compound  system  method  remark  shift of the onset of the O K-edge absorption (relative to the same atom without the defect, mean over 15 sites) [eV]  shift of the onset of the O K-edge absorption (relative to the same atom without the defect, lowest of 15 sites) [eV]  shift of the onset of the O K-edge absorption (relative to the same atom without the defect, highest of 15 sites) [eV]  scatter (1σ) of the shift of the onset of the O K-edge absorption (over 15 sites) [eV]  shift of the onset of the O K-edge absorption (relative to the same atom without the defect, mean over the 3 sites where it's bonded to 2 In and 1 Ga) [eV]  shift of the onset of the O K-edge absorption (relative to the same atom without the defect, mean over the 4 sites where it's bonded to 1 In, 1 Ga and 1 Zn) [eV]
a-InGaZnO<sub>4</sub> at a low density of 4.75 g/cm³  O atom (of those within 4 Å) whose 1s level changes most at an O vacancy (charge 0)  r2SCAN with a full core hole  such values missed their lab check; a learned potential made the glass; some sites aren't minima in HSE06; some sites include a lasting rearrangement of the glass  -0.34  -1.09  0.25  0.40  -0.25  -0.53